Simulation summary

Q: What does r²SCAN give for AuAlGeSe4 (I-4)?
A: The ρ is 5.82 g/cm³, the energy above the convex hull of competing phases is 49 meV per atom and the cohesive energy (E_coh) is 3.48 eV per atom.

Task: estimate the r²SCAN result for CaMg₅N₆O₂Ta₂ (Pm, #6).
Answer: maximum electromechanical coupling coefficient k_t² 31.3 %, largest d33 over all crystal orientations 56.5 pC/N, highest longitudinal piezoelectric stress constant 6.08 C/m², highest e31,f of a substrate-clamped film 6.32 C/m², g33,max 120.2 mV m/N and highest thin-film figure of merit for energy harvesting (e31,f²/ε) 85.7 GPa

Q: What does HSE give for ReS₄V (Pmma, #51)?
A: The calculated smallest direct gap is 1.70 eV and the calculated band gap with SOC is 1.05 eV.

Q: What does r²SCAN give for Os₄PrSi₂ (Cmmm, #65)?
A: The volume is 16.2 A^3/atom.

Q: What does r²SCAN give for MgS₄Sn₂ (Fd3̄m, #227)?
A: The incompressibility is 56 GPa.

Q: What does DD-r²SCANH with spin-orbit coupling give for famatinite As₄Ga₃In?
A: The Eg^dir − Eg (DD-r2SCANH) is 0.00 eV.

Task: estimate the r²SCAN+rVV10 result for a (100) slab of BiHfRh (F4̄3m, #216) (remark: may be polar).
Answer: surface formation energy 2.03 J/m²

Task: estimate the r²SCAN result for BeCu₂Se₄Ti (P4̄2m, #111).
Answer: formation enthalpy -0.79 eV per atom

Task: estimate the r²SCAN result for Bi₄Nb₂O₁₁SrTe (Pmc2₁, #26).
Answer: ρ 7.90 g/cm³, energy above the convex hull of competing phases 4 meV per atom and cohesive energy (E_coh) 5.10 eV per atom

Q: What does r²SCAN give for YCuSi (P63/mmc) (spin-orbit: if heavy)?
A: The phonon-limited electrical resistivity at room temperature in the lowest-resistivity direction is 37.00 uOhm cm, the resistivity anisotropy ρ_max/ρ_min is 2.47, the phonon-limited resistivity at 77 K from the Ziman formula (r2SCAN, including any spin-orbit correction) is 6.23 uOhm cm, the d ln ρe-ph/dT at room temperature (r2SCAN, SOC-corrected where applicable) is 0.375 % per K, the Drude relaxation time at room temperature (r2SCAN, with any spin-orbit correction) is 13.1 fs and the plasma frequency (r2SCAN, with any SOC correction) is 2.84 eV.

Q: What does r²SCAN give for CaLi₂N (P3m1, #156) (spin-orbit: if heavy)?
A: The r2SCAN resistivity of a square wire of width 8 nm at room temperature, including any spin-orbit correction is 33.5 uOhm cm and the density × phonon-limited electrical resistivity at room temperature is 44.5 μΩ cm g/cm³.

Q: What does r²SCAN give for CrMnSi₄ (Cmmm, #65)?
A: The formation enthalpy is -0.20 eV per atom.